crystal	symmetry	case	functional	result
zinc-blende GaAs	F-43m	interstitial Ta, charge +2, spin 3/2, about Td symmetry	DD-PBE0 on HSE06 geometries	total net spin on arsenic atoms 0.86 electrons; total net spin on gallium atoms 0.44 electrons; total net spin on tantalum atoms 1.70 electrons
Ga1 N1	-	substitutional As impurity at the N site complexed with a substitutional Mn impurity at the Ga site, charge +1, spin 3/2, about Cs symmetry	r2SCAN on HSE06 geometries	total net spin on arsenic atoms -0.13 electrons; total net spin on gallium atoms 0.10 electrons; total net spin on manganese atoms 2.97 electrons; total net spin on nitrogen atoms 0.06 electrons